Crystal; Symmetry; Functional; Result; experiment
Cl; P21/c; r²SCAN+D3(BJ); "crystal density 2.189 g/cc; conventional unit cell angle β 116.5 deg"; Cl2 (solid, Cmce): density = 2.03 g/cm³ (solid state)
MoAu4; I4/mmm; DFT-r2SCAN; "crystal density 17.27 g/cc; average distance from each atom to its closest neighbor 2.834 angstrom; a-axis length 2.834 angstrom; c 21.17 angstrom; mean bond length between the Au site and its 12 nearest neighbours 2.901 angstrom"; -